DFT results

Q: What does PBEsol ΔSCF on r2SCAN+rVV10 geometries give for a surface Al atom (bonded to 5 O, and to O of the adsorbate; 1.9 Å below the adsorbate-free surface's top heavy atom) beside intact adsorbed HCOOH on a-Al₂O₃ (7.2 OH/nm²) (coverage 0.90 per nm²) (remark: one small patch, and a learned potential made the glass; the surface is metastable, as it has a lower form; at best metastable, as a reacted form is lower)?
A: The Al 2p3/2 CLS relative to the substrate component is 0.87 eV.